DFT results

amorphous In-Ga oxide (In:Ga = 2:1), O atom (bonded to 2 In and 1 Ga; 1.98 Å from the defect) at interstitial H (charge +1; as a hydroxyl; nearest metals In at 2.5 Å, In at 2.7 Å, Ga at 2.7 Å, In at 2.7 Å and In at 2.9 Å) by HSE06 on r²SCAN geometries (remark: such values missed their lab check; a learned potential made the glass) → ¹⁷O C_Q 4.08 MHz
W in Pm-3n, dissolved Sb by RPBE on r²SCAN geometries (remark: the same calculation in r2SCAN missed its lab check on differences between solutes) → equilibrium activation enthalpy of vacancy-assisted diffusion, with its most stable site as the zero of energy 5.80 eV
wurtzite GaN in P63mc, Al on Ga's site next to a vacancy of N, net spin 0 μB at charge +3 and 1 μB at charge +2 by HSE06 + one-dimensional multiphonon theory (remark: one charge is never the lowest (negative U); the pair isn't bound at some charges; from an extrapolated curve; other routes probably dominate; such values missed their lab check badly, and real capture can be far faster) → σ$_n$ (direct multiphonon, 300 K, q = +3) 1.2e-19 cm², σ$_n$ (direct multiphonon, 150 K, q = +3) 5.6e-21 cm², σ$_n$ (direct multiphonon, 450 K, q = +3) 1.8e-18 cm², electron capture coefficient C$_n$ at 300 K by direct multiphonon capture, initial charge state +3 3.2e-12 cm³/s, local Arrhenius activation energy of the electron-capture cross-section σ$_n$ at about 300 K, trap charge +3 before capture 0.16 eV
zincblende BP in F$\bar{4}$3m, $\mathrm{Sb_{B}}$, charge +2 by PBEsol (partly with r²SCAN force constants) + T-matrix (remark: not checked against measurements; from a small supercell, whose images affect the defect strongly) → lowest resonant phonon-scattering frequency, sharp or broad, from the scattering phase shifts 3.6 THz
a-GeSe$_2$, one He atom, at one cell's bottleneck, in a ring of 10 Ge and 10 Se atoms, centred 2.5 Å from the nearest atom of the undisturbed glass, closest contact He to Se 2.70 Å by transition-state theory on r²SCAN+rVV10 (remark: not checked against measurements; a learned potential made the glass; uncertain by an order of magnitude or more; a real film may be far more permeable) → log_10 of the 25 °C dilute-gas permeability through that cell, expressed in mol s⁻¹ m⁻¹ Pa⁻¹ -16.8, log_10 of the 200 °C dilute-gas permeability through that cell, expressed in mol s⁻¹ m⁻¹ Pa⁻¹ -15.4, log_10 of the 400 °C dilute-gas permeability through that cell, expressed in mol s⁻¹ m⁻¹ Pa⁻¹ -14.7
the aqueous cleavage of the Ge-Si bond of Ge(SiH3)(OH)2-SiH3 (a cluster model of SiGe) by two HF, 3 further explicit waters, etchant at 1 mol/L, its parts already together, direct path with no adduct by ωB97M-V/SMD//B3LYP-D4 (remark: this method missed its lab check) → electronic energy change on forming the reactant complex from the isolated reactants -48.4 kJ/mol
ordered Hf$_{0.5}$Zr$_{0.5}$O$_2$ in Pc, $\mathrm{Sr_{Hf}}$-$\mathrm{Y_{Hf}}$ complex, polar orthorhombic phase, Hf and Zr in alternate (001) planes, charge 0, spin 1/2, about C1 symmetry, nucleus: Zr with 7 O at 2.06 to 2.23 Å, 2.13 Å from the atom with the most spin by hybrid DFT (HSE06) (remark: a lower, rearranged state exists; the isotropic part lacks core polarization) → anisotropic component (A∥ − A$_{iso}$)/2 of the ⁹¹Zr hyperfine tensor -0.49 MHz
β-Si$_3$N$_4$ (0001) surface with NH$_2$ and NH densities of 6.0 and 6.0 nm⁻², respectively, reaction N-H* + MnCp2 → N-Mn(C5H5)* + CpH (first ligand exchange), 1.50 nm² cell by r²SCAN+rVV10 → transition-state Bader charge of the reacting N atom -1.74 e, transition-state Bader charge of the reacting H atom 0.29 e, transition-state Bader charge of the reacting Mn atom 1.28 e
clean Cu(111), one impact of a neutral 25 eV Cl atom, incident along the normal, aimed at a point 0.1 Å from the highest Cu atom, on a line that passes 0.10 Å from Cu at the top and 1.36 Å from Cu 2.1 Å below the top, slab at 0 K by r²SCAN molecular dynamics (remark: an atom too slow to escape was removed all the same; one trajectory, not a mean) → final KE of the retained atoms (t = 529 fs) 3.46 eV, end-of-run PE gain (after 529 fs) 6.27 eV, energy dissipated by the damping representing the surrounding solid by the end of the 529 fs run 15.36 eV
H transfer from HCOOH* to hfac* to form Hhfac* and HCOO* on the Rh(100) surface, Hhfac: hexafluoroacetylacetone (enol), hfac: hexafluoroacetylacetonate by harmonic transition-state theory on RPBE//rev-vdW-DF2 (remark: a lower minimum lies just before the saddle) → log10(k$_f$/s⁻¹) at 200 °C, per site at unit coverages 11.2, log10(k$_f$/s⁻¹) at 300 °C, per site at unit coverages 11.3, log10(k$_f$/s⁻¹) at 400 °C, per site at unit coverages 11.3
ordered Ga$_{0.5}$Al$_{0.5}$Sb in P$\bar{4}$m2, $\mathrm{As_{Ga}}$, an ordered alloy by hybrid DFT (HSE06) (remark: a charge may not be stable; spin-orbit coupling matters here, and is left out) → (+/2+) charge transition level above the VBM 0.14 eV, (+/2+) charge transition level below the CBM 0.95 eV
wurtzite Ga$_{0.67}$Sc$_{0.33}$N(0001) film sandwiched between C-terminated TaC(111) electrodes under short-circuit conditions, 8 cation planes thick, ordered alloy with zigzag chains of the rarer cation, rock-salt TaC strained to fit the film, abrupt single-domain model by r²SCAN+rVV10 (remark: the same calculation in HSE06 missed its lab check) → Φ$_n$ (P pointing away from the interface) 1.89 eV, conduction-band offset from the electrode Fermi level (P toward the interface) 2.22 eV, p-type SBH (polarization away from the interface) 1.62 eV, hole barrier height for polarization directed toward the interface 1.28 eV